| compound | system | theory | remark | result |
|---|---|---|---|---|
| interfacial Si dangling bond (O₂Si back-bonds) at the Si(111)/SiO2 interface | 1.4 Å into the amorphous SiO2 from interface 1, total charge 0, reaction: Si-H + H2O → Si-OH + H2 | r2SCAN | one path at one site in one model; not checked against measurements | forward barrier 1.58 eV; reverse barrier 2.15 eV; reaction energy (final less initial state) -0.57 eV |
| α-Al2O3 | pair made of an Al-site vacancy and Al-site Y, charge 0, spin 1/2, about C1 symmetry, nucleus: O with 4 Al at 1.84 to 2.01 Å, 2.51 Å from the atom with the most spin | r2SCAN on HSE06 geometries | a lower, rearranged state exists; in a test radical the isotropic part was over 25% off the all-electron value | isotropic ¹⁷O hyperfine coupling a -18.1 MHz; axial ¹⁷O hyperfine coupling b (A∥ = a + 2b) -18.2 MHz |
| rearranged form of bare monoclinic HfO2(001), then modified (O replaced by S: 2.8 per nm²) | recoil ejection of HfS from the surface, kick along the outward normal to the group HfS as a whole with ligands that it shared with its neighbours, which has 4 Hf-O, 1 Hf-S and 1 S-Hf bonds to the surface and whose Hf lies 1.16 Å below the highest atom, 1.06 nm² cell at 0 K | RPBE on r2SCAN geometries | not checked against measurements | frozen-atom removal energy (to take neutral HfS far away with every atom frozen) 16.83 eV |
| amorphous SiO2 surface with 4.1 OH groups per nm² | band of the Si-O stretch of OH bonded to Si (mixed with the bend of OH bonded to Si; motion of the slab's own bonds; the lower in wavenumber of 2 such; one mode per cell) at the reacting site after the step O-H* + SiCl4 → O-SiCl3* + HCl, lateral cell size 1.5 nm² | PBEsol | such values missed their lab check in r2SCAN+rVV10; one small patch, and a learned potential made the glass; another conformer than in r2SCAN+rVV10; the product may have lower forms | harmonic wavenumber 887 cm-1 |
| β-Si3N4 (0001) with surface densities of 6.0 F and 6.0 NH per square nanometre | one impact of a neutral 50 eV Ar atom, θ = 0° from the surface normal, impact parameter b = 0.15 Å (H, height 0.7 Å) and 0.52 Å (N, depth 0.2 Å), T_slab = 0 K, depth = 0 at the topmost host atom, negative above | r2SCAN molecular dynamics | one trajectory, not a mean | kinetic energy of the slab (at 253.4 fs) 9.35 eV; kinetic energy of the slab (at 335 fs) 6.31 eV |
| amorphous oxide with a metal composition of In:Ga:Zn = 2:1:2 | Ga atom (bonded to 4 O at 1.79 to 1.94 Å), non-defective cell, melt-quench realization 7 | LAK on r2SCAN geometries | such values missed their lab check; a learned potential made the glass | quadrupole coupling C_Q of ⁷¹Ga 33.0 MHz |
| bare Co(0001) surface | surface Co atom (bonded to H and 9 Co, and to Si of the adsorbate; 0.1 Å above the adsorbate-free surface's top heavy atom; one of 3 alike) beside reacted SiH3Cl (split into ClH2Si (on Co) and H (on Co)), surface concentration Γ = 1.19 nm⁻² | r2SCAN ΔSCF on r2SCAN+rVV10 geometries | its lab check passed, but had no case like this; its calibration, in a metal, may not carry over; other products may be lower; about the mean of a spin-split line | core-level Co 2p3/2 binding energy (from the Fermi level, calibrated to one measured line) 778.47 eV |
| F-43m phase of ZnSe with Br-for-Se substitution at 6.25% of the Se positions (doping level 1.4×10²¹ cm⁻³) | periodic charge-neutral doping, pristine r2SCAN lattice constants, SOC not included | r2SCAN | the same calculation in HSE06 missed its lab check; the sampled k-points may miss some valleys | rise of the absorption edge (undoped host with as many electrons in jellium) 1.451 eV; optical effective mass (undoped host with as many electrons in jellium) 0.407 m_e; unscreened plasma energy (undoped host with as many electrons in jellium) 2.16 eV |
| Ge-I | pair made of the vacancy and a substitutional S dopant, at the measured lattice, charge +1, spin 1/2, about Cs symmetry, nucleus: S with 3 Ge at 2.41 Å, part of the defect, 3.95 Å from the atom with the most spin | DD-PBE0 on HSE06 geometries | probably depends on the cell's size; sensitive to the k-mesh | quadrupole coupling eQVzz/h of ³³S 21.3 MHz; net spin on the atom (in its Voronoi cell) 0.005 electrons |
| the reaction Co(acac)2* → Co(acac)* + acac* on Co/Si-terminated CoSi(100) precovered with 1.9 acac per nm² | 1.56 nm² cell, acac: acetylacetonate | rev-vdW-DF2 | this method missed its lab check on clean surfaces' barriers; a lower path may have been missed; only an estimate, as no saddle converged | activation barrier from the adsorbed reactant 2.65 eV; energy of the transition state relative to the gas-phase reactant 1.65 eV |
| the reaction MoCl5* → MoCl4* + Cl* on Mo(321) precovered with 7.2 Cl per nm² | 1.11 nm² cell | rev-vdW-DF2 | this method missed its lab check on clean surfaces' barriers; the barrier may be too high, as the path starts above the reactants' lowest state; the layer rearranges into a higher form than its reference, and a lower one may exist; no saddle was found on the path; the clean surface's value is doubtful | energy of the proposed path's top less that on the clean surface, both relative to the gas 4.35 eV |
| amorphous InGaZnO4 surface with 6.9 OH groups per nm² | band of the bend of OH bonded to Ga and In (mixed with the bend of OH bonded to two Zn; the 3rd highest in wavenumber of 4 such; one mode per cell) at the reacting site after the step O-H* + WF6 → O-WF5* + HF, lateral cell size 1.2 nm² | r2SCAN+rVV10 | such values missed their lab check in r2SCAN+rVV10; one small patch, and a learned potential made the glass; the product may have lower forms | harmonic wavenumber 842 cm-1; harmonic wavenumber with D in place of H 602 cm-1 |